First-principles data

compound  symmetry  measured  theory  result
rhombohedral LaKTe<sub>2</sub>  R-3m  -  r2SCAN+rVV10  volumetric mass density 4.69 g/cc; cohesive energy E<sub>c</sub> 4.28 eV atom⁻¹
Sb(SO4)Cl  P21/m  -  r2SCAN meta-GGA  volumetric mass density 3.47 g/cc; cohesive energy E<sub>c</sub> 3.89 eV atom⁻¹
hexagonal ZrZnN<sub>2</sub>  P6<sub>3</sub>/mmc  -  r2SCAN meta-GGA  volumetric mass density 5.44 g/cc; energy above the lowest-energy combination of other phases 100 meV atom⁻¹
trigonal Ta<sub>2</sub>TiTe<sub>6</sub>  P-31m  -  r2SCAN+rVV10  volumetric mass density 7.94 g/cc; energy above the lowest-energy combination of other phases 26 meV atom⁻¹; cohesive energy E<sub>c</sub> 4.60 eV atom⁻¹; density of states at the Fermi energy 0.61 per eV per atom
monoclinic VFeLa<sub>2</sub>O<sub>6</sub>  P2<sub>1</sub>/c  -  r2SCAN+U  volumetric mass density 6.54 g/cc; energy above the lowest-energy combination of other phases 7 meV atom⁻¹
tetragonal Mn<sub>3</sub>GeS<sub>4</sub>  I4/mmm  -  r2SCAN+rVV10  volumetric mass density 4.32 g/cc; energy above the lowest-energy combination of other phases 61 meV atom⁻¹; cohesive energy E<sub>c</sub> 4.19 eV atom⁻¹
orthorhombic BeHf  Cmcm  -  r2SCAN meta-GGA  volumetric mass density 10.04 g/cc; energy above the lowest-energy combination of other phases 45 meV atom⁻¹; cohesive energy E<sub>c</sub> 5.19 eV atom⁻¹; density of states at the Fermi energy 0.84 per eV per atom
orthorhombic Ga<sub>2</sub>AsSeBr  Pmn2<sub>1</sub>  -  rev-vdW-DF2  volumetric mass density 4.71 g/cc; energy above the lowest-energy combination of other phases -1 meV atom⁻¹
tetragonal PbSrI  P4/nmm  -  r2SCAN+rVV10  volumetric mass density 6.62 g/cc; cohesive energy E<sub>c</sub> 3.35 eV atom⁻¹; density of states at the Fermi energy 0.361 per eV per atom
tetragonal BaAl<sub>2</sub>S<sub>4</sub> (barium aluminum sulfide)  I422  -  r2SCAN+rVV10  volumetric mass density 3.01 g/cc; energy above the lowest-energy combination of other phases 13 meV atom⁻¹; cohesive energy E<sub>c</sub> 4.87 eV atom⁻¹
tetragonal SrCs<sub>2</sub>I<sub>2</sub>Cl<sub>2</sub>  I4/mmm  -  r2SCAN+rVV10  volumetric mass density 3.73 g/cc; energy above the lowest-energy combination of other phases 22 meV atom⁻¹; cohesive energy E<sub>c</sub> 3.55 eV atom⁻¹
GaSbO4  P21212  GaSbO4 (tetragonal, P42/mnm): density = 6.57 g/cm³ (powder, from lattice parameters, X-ray density)  r2SCAN meta-GGA  volumetric mass density 6.67 g/cc; energy above the lowest-energy combination of other phases 18 meV atom⁻¹; cohesive energy E<sub>c</sub> 4.57 eV atom⁻¹
hexagonal Sm<sub>3</sub>LiSiS<sub>7</sub>  P6<sub>3</sub>  density = 4.8 g/cm³ (hexagonal, calculated from lattice parameters)  r2SCAN+rVV10  volumetric mass density 4.78 g/cc; energy above the lowest-energy combination of other phases -42 meV atom⁻¹
hexagonal SnTh<sub>2</sub>  P6<sub>3</sub>/mmc  -  r2SCAN meta-GGA  volumetric mass density 10.70 g/cc; cohesive energy E<sub>c</sub> 5.50 eV atom⁻¹; density of states at the Fermi energy 0.522 per eV per atom
Si3(BO3)4  I-43d  -  r2SCAN+rVV10  volumetric mass density 2.08 g/cc; energy above the lowest-energy combination of other phases 50 meV atom⁻¹; cohesive energy E<sub>c</sub> 6.64 eV atom⁻¹
Ca2MgN2  I4/mmm  -  r2SCAN meta-GGA  volumetric mass density 2.60 g/cc; energy above the lowest-energy combination of other phases 172 meV atom⁻¹; cohesive energy E<sub>c</sub> 3.89 eV atom⁻¹
orthorhombic NiCo<sub>2</sub>Ta<sub>2</sub>Ge  Cmcm  -  r2SCAN meta-GGA  volumetric mass density 12.99 g/cc; cohesive energy E<sub>c</sub> 5.92 eV atom⁻¹; density of states at the Fermi energy 0.873 per eV per atom
rhombohedral TaLiTeO<sub>6</sub>  R3  -  r2SCAN meta-GGA  volumetric mass density 6.71 g/cc; cohesive energy E<sub>c</sub> 5.29 eV atom⁻¹
hexagonal TcH<sub>2</sub>  P6<sub>3</sub>mc  -  r2SCAN meta-GGA  volumetric mass density 8.28 g/cc; energy above the lowest-energy combination of other phases 264 meV atom⁻¹; cohesive energy E<sub>c</sub> 3.43 eV atom⁻¹; density of states at the Fermi energy 0.58 per eV per atom
rock-salt lanthanum monoarsenide  -  -  HSE06 hybrid DFT  volumetric mass density 6.01 g/cc; energy above the lowest-energy combination of other phases -251 meV atom⁻¹
tetragonal IrBaGe<sub>2</sub>Sb  I4mm  -  r2SCAN meta-GGA  volumetric mass density 8.56 g/cc; energy above the lowest-energy combination of other phases 44 meV atom⁻¹; cohesive energy E<sub>c</sub> 4.50 eV atom⁻¹; density of states at the Fermi energy 0.30 per eV per atom
Cs6LiO2  Cmmm  -  r2SCAN meta-GGA  volumetric mass density 2.86 g/cc; energy above the lowest-energy combination of other phases 91 meV atom⁻¹; cohesive energy E<sub>c</sub> 2.10 eV atom⁻¹; density of states at the Fermi energy 0.37 per eV per atom
hexagonal ScTlSe<sub>2</sub>  P6<sub>3</sub>/mmc  -  r2SCAN+rVV10  volumetric mass density 6.53 g/cc; energy above the lowest-energy combination of other phases 25 meV atom⁻¹; cohesive energy E<sub>c</sub> 4.42 eV atom⁻¹
monoclinic Ag<sub>4</sub>TlTe<sub>4</sub>  C2/m  -  r2SCAN+rVV10  volumetric mass density 7.65 g/cc; energy above the lowest-energy combination of other phases 34 meV atom⁻¹; cohesive energy E<sub>c</sub> 2.88 eV atom⁻¹; density of states at the Fermi energy 0.19 per eV per atom